Simulation summary

* monoclinic zirconium dioxide (space group P2₁/c), Cl_O, O site with 3 Zr ligands, mean bond length 2.09 Å, net spin moment 1 μB when the charge is 0 and 0 μB when it is -1: DFT (r2SCAN) (remark: one charge would lose its carrier to a band) configuration-coordinate difference ΔQ between the q = 0 and q = -1 equilibrium geometries 0.82 amu^½ Å, largest atomic displacement between the 0 and -1 charge states 0.08 Å
* MeOH adsorbed on bare WC(0001), ending in W, 1.14 intact molecules per nm²: r2SCAN+rVV10 shortest O_ads–W_surf bond distance 2.26 Å, largest Δr(C–O) upon adsorption 0.022 Å, largest Δr(O–H) upon adsorption 0.008 Å, largest Δr(C–H) upon adsorption -0.005 Å
* amorphous GaZnO_x (Ga/Zn = 1/5), Zn atom (with a share of the trapped electrons; neighbours O at 1.99, 1.99 and 2.00 Å; nearest metal Ga at 2.38 Å; 2.64 Å from the defect) at an O vacancy holding one H (charge -1; as H on metal; the missing O was bonded to 1 Ga and 3 Zn; nearest metals Ga at 1.7 Å, Zn at 1.8 Å, Zn at 2.3 Å, Zn at 2.6 Å and Zn at 3.1 Å): DFT (r2SCAN) (remark: a learned potential made the glass; it may ionize in a larger cell; metals trap two of the electrons, and in HSE06 such forms are almost never as stable as charge +1) ns(defect) − ns(no defect) within the same atom's sphere 0.06
* Al₃Sc (scandium trialuminide) (space group Pm3̄m), random distribution of Cl on the Al sublattice, 2.9 defects per 100 lattice sites, i.e. 4% of the Al sublattice, static lattice, directionally averaged: r2SCAN + Kubo-Greenwood on PBEsol geometries ρ_res 48.8 micro-ohm cm, concentration-normalised residual resistivity of the defects 17 μΩ cm per % of sites
* second transition state in the aqueous oxidation of the Si-H bond of SiH2(GeH3)-H (a cluster model of SiGe) by H2O2 with NH3, 3 further explicit waters, etchant at 1 mol/L, its parts already together, multistep oxidation; at this point: H-O forms, Si-H breaks and O-O breaks: ωB97M-V/SMD//B3LYP-D4 Wiberg bond index of the Si–H bond to the leaving group 0.54, IAO partial charge of the central Si 0.69 e, IAO charge on the leaving H -0.19 e
* amorphous GaZnO_x (Ga/Zn = 5/1), O atom (neighbours Ga at 1.85 Å (which has 4 O), Ga at 1.85 Å (4 O), Ga at 1.89 Å (5 O)), pristine, quenched model 8, 1 eV broadening, energies calibrated against the measured ZnO peak: LAK with a full core hole on r2SCAN geometries (remark: such values missed their lab check; a learned potential made the glass) E_onset (O K-edge, σ = 0.25 Mb) 533.30 eV, center of gravity of the O K-edge absorption from 528 to 548 eV 539.00 eV, 1st peak energy in O K-XANES (of 3 peaks) 535.1 eV, O K-edge photoabsorption peak location (no. 2 of 3) 538.5 eV, oxygen K-edge NEXAFS peak position (3rd peak out of 3) 542.1 eV
* α-Al₂O₃(0001) (hydroxylated, bridging OH: 15.3 nm⁻²), band of the bend of OH bonded to two Al (the 3rd highest in wavenumber of 7 such; one mode per cell) at the reacting site before the step O-H* + (O)2MoF4* → (O)3MoF3* + HF (earlier: MoF6 binds at O-H and loses F as HF, then the grafted group loses F as HF to another O-H), 1.4 nm² supercell: rev-vdW-DF2 (remark: not checked against measurements) integrated IR absorption intensity per cell, polarised along the surface normal 16 km/mol
* CH₃CHCHC adsorbed on the Al/Cu-terminated (101) surface of θ-CuAl₂: r2SCAN+rVV10//rev-vdW-DF2 (remark: the same calculation in rev-vdW-DF2 missed its lab check) reaction energy of formation from gaseous CH₄ and gaseous H₂ 4.71 eV
* the aqueous oxidation of the Ge-Ge bond of GeH(GeH3)(SiH3)-GeH3 (a cluster model of SiGe) by peracetic acid, 3 further explicit waters, etchant at 1 mol/L, one-step oxidation: ωB97M-V/SMD//B3LYP-D4 (remark: this method missed its lab check; the change with temperature is unreliable; B3LYP-D4 and ωB97M-V disagree, so the saddle may be misplaced; probably too high, as this functional overestimates saddles with a long O-O bond; ωB97M-V's barriers for Ge and SiGe are far above those from measured etch rates) log10 k (Eyring, per bond, k in s⁻¹, 80 °C, 1 M etchant) -10.7
* dimerized Si₀.₅Ge₀.₅(100)-(2×1) with all dimer atoms singly capped by hydrogen, etch step (*Si)Si(OH)3 + H2O(g) → *SiH + Si(OH)4(g) (H2O breaking the last Si-Si back bond; once the site has reacted with 2 H2O), Si site with initial bond lengths Si–O 1.63, 1.64, 1.64 Å and Si–Si 2.35 Å, 2.35 Å bond cleaved, 1.22 nm² cell: transition-state theory on rev-vdW-DF2//r2SCAN+rVV10 (remark: r2SCAN+rVV10 missed its lab check on barriers; one random arrangement of the alloy) log10 of the elementary-step rate per free surface site in s⁻¹ from the gas at p = 1 Torr and T = 25 °C -14.0, log10 of the elementary-step rate per free surface site in s⁻¹ from the gas at p = 1 Torr and T = 250 °C -7.2, log10 of the elementary-step rate per free surface site in s⁻¹ from the gas at p = 1 Torr and T = 600 °C -3.5, log₁₀ of the surface reaction rate constant k (s⁻¹) from the adsorbed state at 25 °C -9.7, log₁₀ of the surface reaction rate constant k (s⁻¹) from the adsorbed state at 250 °C -0.4, log₁₀ of the surface reaction rate constant k (s⁻¹) from the adsorbed state at 600 °C 4.4
* wurtzite gallium(III) nitride, v_Ga-Mg_Ga, net spin moment: 2 μB for charge +2, 1 μB for charge +1: hybrid DFT (HSE06) (remark: the same atoms are lower as another defect) configuration-coordinate difference ΔQ between the q = +2 and q = +1 equilibrium geometries 2.03 amu^½ Å, largest atomic displacement between the +2 and +1 charge states 0.21 Å
* Pca21 HfO₂(001) capacitor with LaO-terminated LaNiO₃(001) electrodes under short-circuit boundary conditions, 8 metal-cation planes, cubic perovskite LaNiO₃ coherently strained to the film, abrupt and single-domain, polarization relative to the cubic fluorite phase: PBEsol in Quantum ESPRESSO on r2SCAN+rVV10 geometries (remark: not checked against measurements; the electrode is strained by up to 6.6%; an electrode reconstructed) out-of-plane E-field in the film (negative if depolarizing) -1.8 MV/cm